First-principles data

crystal  symmetry  system  method  result
B19 MoRh (001)  -  19.1 Å slab  r²SCAN  ⟨d<sub>NN</sub>⟩ 2.696 angstrom; height difference between the highest and lowest nuclei in the film 17.44 angstrom; minimum distance between any two atoms 2.689 angstrom
ZrTaSi  P4/nmm  (100) surface, 5.7 Å film  r²SCAN+SOC  work function 4.0 eV
2H-tantalum disulfide  P6<sub>3</sub>/mmc  isolated sheet, 3L  r²SCAN+D3(BJ)  cleavage energy 0.5 J m⁻²
InGa<sub>4</sub>Al<sub>3</sub>N<sub>8</sub>  Pm  C incorporated on the N sublattice (site 3 of 8), sublattice concentration 1/16  r²SCAN+D3(BJ)  ΔE<sub>sub</sub> 4.1 eV